Simulation summary

r²SCAN+U gives TlMoAs<sub>2</sub>O<sub>8</sub> [P-1] an electron effective mass m<sub>e</sub>* (5° off the b-axis) of 1.7 m₀, an electron effective mass m* along a direction tilted 10° from the reciprocal axis a* of 5.4 m₀ and a m<sub>e</sub>* (3° from c*) of 22 m₀.
r²SCAN gives AuNiV<sub>4</sub>C<sub>2</sub> [P-6m2] a CIELAB lightness of 83, a redness (a*) of -1, a CIE b* of 4 and a CIELAB chroma C* of 4.
HSE predicts that Ba2HoTaO6 [Fm-3m] (remark: 4f levels left out) has a computed smallest valence-to-conduction band separation at the same k-point of 4.98 eV, a computed band gap including spin-orbit coupling of 4.87 eV and a computed lowest direct bandgap including spin-orbit interaction of 4.87 eV.
r²SCAN gives CuMgCa [P-62m] a ρλ figure of merit along the worst transport axis of 15.4 ×10⁻¹⁶ Ω m².
r²SCAN+rVV10 gives MnRbSb [P4/nmm] a net magnetic moment μ of 0.00 μB per atom.
r²SCAN gives Zn<sub>4</sub>Cu<sub>3</sub>Ni<sub>2</sub> [C2/m] an EFG tensor eigenvalue V<sub>zz</sub> for Ni of 1.87 ×10²¹ V/m², a nickel electric field gradient (EFG) asymmetry parameter of 0.37, a magnitude of e²qQ/h at the Ni site of 7.31 MHz and a max. NQR freq. (Ni) of 3.74 MHz.
r²SCAN shifted to the HSE06 gap gives K3Ca2OsO6 [C2/m] an energy at which direct absorption first reaches 1 per micrometre of 3.07 eV, a computed E<sub>onset</sub> − E<sub>g</sub> of 0.09 eV, an energy at which direct absorption first reaches 10 per micrometre of 3.17 eV, an absorption coefficient at 589 nm from direct transitions of 0.00 per μm and an ideal PCE at 0.5 μm absorber thickness (direct transitions only) of 2.4 %.
r²SCAN+U predicts that VIn<sub>2</sub>O<sub>5</sub> [Cmcm] has a computed smallest valence-to-conduction band separation at the same k-point of 1.15 eV.
r²SCAN predicts that recoil-free γ-ray resonance absorption by iridium-193 in hcp iridium [P6<sub>3</sub>/mmc] has an Ir isomer shift δ (vs. Ir metal) of -0.08 mm/s.
r²SCAN predicts that AlAg<sub>2</sub>Mg [P4/mmm] has an Ag 4d orbital occupancy per atom of 9.8, a band center ε_4d − E<sub>F</sub> of occupied Ag states of -5.96 eV, an Al 3p orbital occupancy per atom of 2.7 and a band center ε_3p − E<sub>F</sub> of occupied Al states of -3.98 eV.
r²SCAN gives AuAgRh<sub>2</sub>Mg<sub>4</sub> [R-3m] a Drude plasma energy ħΩ_p of 5.91 eV, a v<sub>F</sub>,rms of 7.21 ×10⁵ m/s, a resistivity–mean free path product (ρλ) of 10.9 ×10⁻¹⁶ Ω m², a minimum plasma frequency of 5.75 eV, a maximum plasma energy ħω_p of 5.99 eV and a ρ<sub>0λ</sub> along the best axis of 10.7 ×10⁻¹⁶ Ω m².
r²SCAN+rVV10 gives GaBiSrS<sub>4</sub> [P2<sub>1</sub>/m] an effective mass of electrons of 0.80 m₀.